{"compound": "α-quartz silica", "system": "Al_Si, charge 0, spin 1/2, about C1 symmetry, nucleus: O with 1 Si at 1.60 Å and 1 Al at 1.71 Å, 2.67 Å from the atom with the most spin", "method": "DD-PBE0 on HSE06 geometries", "remark": "HSE06, which gave the structure, may spread the hole too far", "isotropic ¹⁷O hyperfine coupling a [MHz]": -14.6, "axial ¹⁷O hyperfine coupling b (A∥ = a + 2b) [MHz]": -9.86, "net spin on the atom (in its Voronoi cell) [electrons]": 0.053}
{"compound": "the second transition state in the aqueous cleavage of the Sc-O bond of Sc(OH)F(H2O)-OSc(OH)2(H2O) (a cluster model of Sc2O3) by HF", "system": "3 further explicit waters, etchant at 1 mol/L, a path on which the metal first binds the new group; at this point: Sc-O breaks", "method": "ωB97M-V/SMD//B3LYP-D4", "Sc-O Wiberg bond order (bond to the leaving group)": 0.10, "intrinsic atomic orbital charge on the central Sc [e]": 1.45, "intrinsic atomic orbital charge on the leaving O [e]": -0.88}
{"compound": "fluorinated α-Al2O3(0001), with 10.2 F per nm²", "system": "ligand transfer F* + AlCl(CH3)2 → CH3* + AlFCl(CH3), which hands CH3 to a top Al atom (originally bonded to 2 O and 2 F), 1.37 nm² cell", "method": "r²SCAN+rVV10", "remark": "not checked against measurements; the starting site has a lower form", "adsorption energy before reaction (negative if bound) [eV]": -1.66, "reaction energy (from the separated reactants to the separated products) [eV]": -0.27, "reaction energy (from the separated reactants to the adsorbed products, before desorption) [eV]": -1.47, "desorption energy of the gaseous product [eV]": 1.19}
{"compound": "bare monoclinic HfO₂(-111) slab", "system": "one impact of a neutral 15 eV Ar atom, incident along the normal, aimed at a point 0.1 Å from the middle of the widest gap between the top atoms, on a line that passes 0.30 Å from O 2.0 Å below the top and 1.78 Å from Hf 1.5 Å below the top, slab at 0 K, at the moment of the greatest force on the projectile", "method": "r²SCAN molecular dynamics", "remark": "one trajectory, not a mean", "force on the projectile [eV/Å]": 17.9, "distance from the projectile to the nearest O atom [Å]": 1.88, "depth of the projectile (below the host's highest atom, negative above it) [Å]": 0.47, "kinetic energy of the projectile [eV]": 2.38}
{"compound": "a Si dangling bond (backed by three O) near the interface of SiO2 on the polar faces of 4H-SiC", "system": "4.6 Å into the amorphous SiO2 from interface 1, the Si face, (0001), of 4H-SiC against SiO2", "method": "HSE", "remark": "one site in one model; this method missed its lab check", "effective correlation energy U (charge 0) [eV]": 1.05}
{"compound": "non-crystalline InGaZnO₄ formed by cooling at 270 kelvin per picosecond", "system": "O atom (neighbours Ga at 1.82 Å (which has 4 O), Zn at 1.93 Å (4 O), In at 2.11 Å (4 O); 2.73 Å from the defect) at an O vacancy (charge +1; the missing O was bonded to 1 In and 3 Zn; nearest metals In at 1.8 Å, Zn at 2.2 Å, Zn at 2.4 Å, Zn at 2.5 Å and Ga at 3.5 Å)", "method": "r²SCAN", "remark": "not checked against measurements; a learned potential made the glass; it may ionize in a larger cell; this form is never the stable one in HSE06", "isotropic ¹⁷O hyperfine coupling [MHz]": -83.0, "principal ¹⁷O hyperfine value (smallest in size) [MHz]": -73.0, "principal ¹⁷O hyperfine value (middle in size) [MHz]": -73.0, "principal ¹⁷O hyperfine value (largest in size) [MHz]": -102}
{"compound": "gaseous Ir(acac)(cod)", "system": "name: (acetylacetonato)(1,5-cyclooctadiene)iridium", "method": "binary-encounter-Bethe (BEB) theory on Hartree-Fock orbitals with an ωB97M-V threshold", "remark": "not checked against measurements; Hartree-Fock's electronic state may differ from DFT's", "electron-impact ionization rate coefficient (Maxwellian electrons, kT = 2 eV) [m³/s]": 1.6e-15, "electron-impact ionization rate coefficient (Maxwellian electrons, kT = 3 eV) [m³/s]": 9.8e-15, "electron-impact ionization rate coefficient (Maxwellian electrons, kT = 5 eV) [m³/s]": 5.6e-14, "electron-impact ionization rate coefficient (Maxwellian electrons, kT = 10 eV) [m³/s]": 2.7e-13}
{"compound": "amorphous In-Ga-Zn oxide (In:Ga:Zn = 5:1:6)", "system": "In atom (bonded to 6 O; 3.64 Å from the defect) at interstitial H (charge +1; as a hydroxyl; nearest metals Zn at 2.4 Å, Zn at 2.6 Å, In at 2.7 Å, In at 2.9 Å and Zn at 3.0 Å)", "method": "r²SCAN", "remark": "not checked against measurements; a learned potential made the glass; without the cell's charged background, about 0.2 eV higher per unit of positive charge; with the core hole its sign may differ", "initial-state In 1s binding-energy shift (relative to its element's mean in the defect-free film) [eV]": 0.04, "initial-state In 1s binding-energy shift (relative to the same atom without the defect) [eV]": -0.01}
{"compound": "H-terminated Si(100)-(2×1) (one H per dimer atom)", "system": "etch step (*Si)SiH3 → *SiH + SiH2(g) (SiH2 leaving; once the site has reacted with 2 H2), 1.18 nm² cell", "method": "r²SCAN+rVV10", "remark": "this method missed its lab check on desorption; may include the relief of strain in an etched pit", "reaction energy (to the separated products) [eV]": 2.81}
{"compound": "splitting of surface-bound N₂H₄ into 2 surface-bound NH₂ fragments on molybdenum(110) with a pre-existing fluorine coverage of 7.1 atoms per nm²", "system": "1.12 nm² cell", "method": "RPBE//rev-vdW-DF2", "remark": "the layer rearranges into a higher form than its reference, and a lower one may exist", "activation barrier from the adsorbed reactant [eV]": 0.46, "reverse activation barrier from the separately adsorbed products [eV]": 2.40, "energy of the transition state less that on the clean surface, both relative to the gas [eV]": 0.29}
{"compound": "two-atom system of uncharged Cl and As in free space", "system": "lowest electronic state found, spin-unrestricted", "method": "scalar-relativistic Hartree-Fock", "remark": "unlike r2SCAN's", "net number of unpaired spins (0.4 Å apart)": 4}
{"compound": "a 6-atom Cu cluster on bare β-Si3N4(0001)", "system": "lowest form found, unreacted with the surface", "method": "GGA-PBEsol", "remark": "the same calculation in r2SCAN+rVV10 missed its lab check; the surface is metastable, as it has a lower form", "binding energy per atom against isolated adatoms (positive if bound) [eV]": 0.22, "energy per atom relative to the bulk metal [eV]": 0.25, "binding energy per atom against free atoms (positive if bound) [eV]": 3.82, "energy to split into adsorbed clusters of 4 and 2 atoms [eV]": 0.28, "energy to split into adsorbed clusters of 3 and 3 atoms [eV]": 0.77}